crystal; symmetry; method; remark; volume [Å³ per atom]
MnIr4Ge6; I-42m; GAM; not the ground state; 18